non-crystalline Al$_{0.76}$Hf$_{0.17}$Si$_{0.07}$O$_{1.433}$N$_{0.125}$ was studied in r2SCAN+rVV10 (remark: a learned potential made the glass; this method failed its lab check; its conductivities tend to be low), where its Allen-Feldman thermal conductivity (600 K) equals 1.39 W/(m K).
Within r2SCAN+rVV10, non-crystalline Si$_{54}$H$_{46}$ (1.951 g/cc) (remark: a learned potential made the glass; this method failed its lab check; its conductivities tend to be low) is found to have a Allen-Feldman thermal conductivity (600 K) of 0.577 W/(m K).
non-crystalline 48.4ZrO$_{2}$–18.5La$_{2}$O$_{3}$–24.2HfO$_{2}$–8.9Nb$_{2}$O$_{5}$ (mol%) was studied in r2SCAN+rVV10 (remark: a learned potential made the glass; this method failed its lab check; its conductivities tend to be low), where its Allen-Feldman thermal conductivity (600 K) equals 0.966 W/(m K).
Within r2SCAN+rVV10, non-crystalline 90.1ZrO$_{2}$–4.7Bi$_{2}$O$_{3}$–5.2TiO$_{2}$ (mol%) (remark: a learned potential made the glass; this method failed its lab check; its conductivities tend to be low) is found to have a Allen-Feldman thermal conductivity (100 K) of 0.464 W/(m K), a Allen-Feldman thermal conductivity (150 K) of 0.667 W/(m K), a Allen-Feldman thermal conductivity (200 K) of 0.811 W/(m K), a Allen-Feldman thermal conductivity (250 K) of 0.911 W/(m K), a Allen-Feldman thermal conductivity (400 K) of 1.07 W/(m K) and a Allen-Feldman thermal conductivity (500 K) of 1.11 W/(m K).